a-InGaZnO₄ obtained at a quenching rate of 3 K ps⁻¹, O atom (neighbours Ga at 1.93 Å (which has 4 O), Ga at 1.98 Å (5 O), Zn at 2.06 Å (4 O), In at 2.33 Å (6 O); 2.44 Å from the defect) at an O vacancy (charge 0; the missing O was bonded to 1 In, 1 Ga and 2 Zn; nearest metals Zn at 1.4 Å, Zn at 1.7 Å, In at 2.3 Å, Ga at 2.7 Å and Ga at 3.1 Å) by HSE06 on r2SCAN geometries (remark: such values missed their lab check; a learned potential made the glass; includes a lasting rearrangement of the glass) → NQCC C_Q for ¹⁷O -3.55 MHz, EFG asymmetry parameter η 0.55
PtSi [Pnma], randomly placed Pt atoms on Si sites, 12.0 per 100 lattice sites, or 24% of the Si sites by GGA-PBEsol (remark: the perfect host distorts too; the lattice partly rebuilt itself on relaxing; a cell changed shape, which a film might not allow) → closest Si···Si contact 2.61 Å, shortest Si–Pt distance 2.28 Å, closest Pt···Pt contact 2.55 Å
amorphous Si₄₀O₇₀ cell representing SiOₓ at x = 1.75, reaction Si-O + HF → Si-F + H-O of one molecule with one Si-O bond, site selected as typical, Si–O distance 1.62 Å, first shell of 4 O for the attacked Si and 2 Si for the leaving O, Si–O–Si = 135° by r2SCAN+rVV10 (remark: the glass is a bond-switching model) → zero-point vibrational energy correction for the pre-reactive complex with respect to the separated molecule and glass 0.07 eV
a-Si:H (10% H, H₁₂Si₁₀₈ cell), one H2O molecule, lowest-energy solute site in one amorphous cell, centred 2.81 Å from the nearest atom of the solute-free host, minimum solute–host separation r(H–Si) = 2.52 Å by r2SCAN+rVV10 (remark: not checked against measurements; a learned potential made the glass; for the intact gas, which may also react with the glass) → binding energy of the dissolved species in the host (free gas as zero, negative if bound) -0.21 eV, zero-point energy correction to the solution energy 0.04 eV
splitting of SiCl₂N(CH₃)₂* into N(CH₃)₂* and SiCl₂* on the TaSi₂(101̄2) surface with silicon as the outermost layer by RPBE//rev-vdW-DF2 (remark: not checked against measurements) → ΔE_rxn (species adsorbed separately) 0.28 eV
reaction Al(N(CH3)2)2(CH3O)* → Al(N(CH3)2)(CH3O)* + N(CH3)2* on Al-terminated Al3Ta(110) by rev-vdW-DF2 (remark: this method puts whole depositions too far uphill) → ΔE_rxn (species adsorbed separately) 0.53 eV
non-polar orthorhombic (Pbcn) HfO2 with Bi on 6.25% of the cation sites and compensating vacancies on 1.56% of the O sites, stress-free, one quasi-random Hf30Bi2O63 cell by r²SCAN (remark: not checked against measurements) → total energy difference with respect to the polar Pca2_1 polymorph 24.4 meV per formula unit
CH₂NH₂* dissociation to CH₂NH* + H* on the NiSi(111) surface exposing both Ni and Si by r2SCAN+rVV10//rev-vdW-DF2 (remark: the same calculation in rev-vdW-DF2 missed its lab check) → forward activation barrier from the adsorbed reactant 0.70 eV
adsorbate-free Si(100) with buckled Si-Si dimers in a p(2×2) arrangement, surface Si atom (bonded to 3 Si, and to O of the adsorbate; 0.4 Å below the adsorbate-free surface's top heavy atom) beside intact adsorbed CF3COOH, surface concentration Γ = 0.85 nm⁻² by PBEsol ΔSCF on r2SCAN+rVV10 geometries (remark: at best metastable, as a reacted form is lower) → Si 2p3/2 XPS peak position on a binding-energy scale zeroed at the adsorbate-free surface's vacuum level and calibrated with one measured line 104.81 eV, Si 2p3/2 relative binding energy (substrate line set to zero) 0.47 eV
Mn segregated at the Σ5 (310)[001] symmetric tilt grain boundary in fcc Rh, area per solute atom of 0.91 nm² by r²SCAN (remark: not checked against measurements) → ΔE_seg,FS from substitutional bulk Rh, solute in as-cleaved position, negative if bound -0.27 eV
an O vacancy near the interface of amorphous Al2O3 on amorphous In3GaZn2O8, 3.2 Å into the amorphous Al2O3 from interface 1, at a site bonded to 3 Al, Fermi level at the VBM of amorphous In3GaZn2O8, against O2 molecules by HSE (remark: one site in one model; not converged with the cell's size; a lower structure may be missing; not checked against measurements) → ΔEf, charge state +2 -1.56 eV
antiparallel (AP) bilayer HfS₂ at 50% of the sliding displacement from AbC/AcB to AbC/BaC, vertical pressure Pz = 8 GPa, site labels in bottom-up order, uppercase anions by r2SCAN+rVV10 (remark: not checked against measurements) → enthalpy relative to the AbC AcB stacking configuration 54.38 meV per unit cell, interlayer distance between facing atomic planes 2.617 Å
cubic ScAl [Pm3̄m], bound O–vacancy pair, with the vacancy on the Sc site,, oxygen with 2 Al and 3 Sc in its coordination shell by r2SCAN+rVV10 on rescaled r2SCAN geometries (remark: not checked against measurements; a site further from the vacancy may bind it more) → Eb of interstitial O to the vacancy (no ZPE, Eb > 0 for attraction) -0.04 eV, zero-point-corrected vacancy binding energy E_bind of interstitial O (ZPE from r2SCAN, positive when binding is favorable) -0.04 eV
bare Mo(110) slab, B atom (in BCl; bonded to Cl, and to 4 Mo of the surface) of reacted BCl3 (split into BCl (on Mo) and 2 × Cl (on Mo)), surface concentration Γ = 0.89 nm⁻² by r2SCAN ΔSCF on r2SCAN+rVV10 geometries (remark: its lab check passed, but had no case like this; other products may be lower) → B 1s binding energy (referenced to the Fermi level, calibrated to one measured line) 188.39 eV
α-Al2O3 [R-3c], Zr on Al's site, charge 0, spin 1/2, about C1 symmetry, nucleus: Zr with 6 O at 1.99 to 2.19 Å, part of the defect and with the most spin by PBEsol on HSE06 geometries (remark: hardly checked against measurements for such a metal; much of the isotropic part may be the PAW potential's error; the isotropic part is numerically unsure by about 3 MHz; the orbital term is left out, and may be large; the isotropic part lacks core polarization) → isotropic component of the ⁹¹Zr hyperfine tensor 97.7 MHz
gas-phase dissociative electron attachment e⁻ + HfCpMe → HfMe + Cp⁻ by B2GP-PLYP-D3(BJ)//ωB97X-D3(BJ) (remark: not checked against measurements) → thermodynamic energy threshold E_thr at 0 K 2.63 eV
hafnon (hafnium orthosilicate), point defect Wᵢ by DD-RSH-CAM → nearest-neighbour distance dNN of W (neighbour: O), charge -1 2.14 Å, nearest-neighbour distance dNN of W (neighbour: O), charge -2 2.15 Å, nearest-neighbour distance dNN of W (neighbour: O), charge -4 2.15 Å
CH₂NH₂ on the (111) surface of iridium by rev-vdW-DF2 (remark: this method missed its lab check) → formation energy w.r.t. CH₄(g) + NH₃(g) + H₂(g) -0.16 eV
adsorbed O₃ on a-Si₂N₂O with coverages of 1.7 nm⁻² NH₂, 3.4 nm⁻² OH and 3.4 nm⁻² NH, coverage 0.85 per nm², reacted: split into O2 (on Si) and NOH2 (with NH2 from the surface, unbound), 1 O-O bond opened by rev-vdW-DF2//r2SCAN+rVV10 (remark: not checked against measurements; one small patch, and a learned potential made the glass; the surface is metastable, as it has a lower form; other products may be lower) → energy of reactive adsorption from the gas phase, negative for exothermic adsorption -1.68 eV
α-cristobalite SiO₂(101) surface with 4.9 single silanol groups per nm², C atom (in C9H17HfN2O3; bonded to 2 H, N and O) of the adsorbed product of the step O-Hf(C5H5)(NMe2)2* + O3 → O-Hf(C5H5)(NMe2)(NMeCH2-OOOH)* (earlier: HfCp(NMe2)3 binds at O-H and loses NMe2 as HNMe2), surface concentration Γ = 0.61 nm⁻² by r2SCAN ΔSCF on r2SCAN+rVV10 geometries (remark: not checked against measurements; the product may have lower forms) → C 1s CLS (reference: C bonded to 3 H and 1 N in CpHf(NMe2)3 gas) 1.97 eV, ΔBE_initial(C 1s) vs. C bonded to 3 H and N in HfCp(NMe2)3(g) 2.64 eV, screening part of the carbon 1s core-level shift measured from C with 3 H and one N as bonded neighbours in CpHf(NMe2)3 vapour -0.67 eV
adsorbed copper cluster of 3 atoms on clean α-MoO₃(010), before reaction with the surface by r2SCAN+rVV10 (remark: this method missed its lab check; may include a change of the surface itself) → energy of the heaped or upright form less the flat-lying form 0.50 eV
supported Ru2 cluster on the bare (101̄0) facet of ZnO in the wurtzite (B4) structure, most stable configuration found, no reaction with the surface by HSE06+D3(BJ)//r2SCAN+rVV10 (remark: the same calculation in r2SCAN+rVV10 missed its lab check; rests on an intact structure that is metastable against reacting with the surface) → Eb = [n E_adatom/slab − E_cluster/slab − (n − 1) E_slab]/n 0.92 eV, adatom detachment energy (one atom, final state an isolated adatom) 1.84 eV, cohesive energy per atom of the adsorbed cluster, including its bonding to the surface, vs. free atoms (positive = bound) 2.89 eV
amorphous SiO2 on amorphous InGaZnO4 (model 2), added N atom (bonded to 1 H at 1.02 Å, 2 Zn at 1.91 to 1.93 Å and 1 In at 2.12 Å; 1.1 Å into the amorphous InGaZnO4 from the interface) at N on O's site with added H (charge 0; 0.6 Å into the amorphous InGaZnO4 from the interface) in a stack by HSE06 ΔSCF (remark: atoms' shifts narrowly missed their lab check; one small model of the interface) → binding energy (BE) of nitrogen 1s electrons referred to the top of the valence band of amorphous InGaZnO₄, calibrated using one measured line 394.73 eV
monoclinic ordered Hf₀.₅Zr₀.₅O₂ [P2₁], point defect Si_O, ordered alloy, Wyckoff position 2a, neighbors: 2 Zr + 1 Hf + 1 O, mean distance 2.21 Å by r2SCAN with HSE06 band edges (remark: an unsure finite-size correction; the host's gap may be too narrow) → transition level ε(2+/6+) measured from the VBM 3.44 eV, transition level ε(2+/6+) measured down from the CBM 2.27 eV